Calculated properties

| crystal | case | method | remark | quadrupole coupling C_Q of ¹¹⁵In [MHz] |
|---|---|---|---|---|
| low-density a-InGaZnO4 model with ρ = 4.75 g·cm⁻³ | In atom (bonded to 4 O and 1 H; to 5 O without the defect; 1.98 Å from the defect) at an O vacancy holding two H (charge 0; as two H on metals; the missing O was bonded to 2 In and 1 Ga; nearest metals Ga at 1.7 Å, In at 2.0 Å, In at 2.4 Å, Ga at 3.3 Å and Zn at 3.8 Å) | HSE06 on r2SCAN geometries | such values missed their lab check, which had only other elements; a learned potential made the glass | -143 |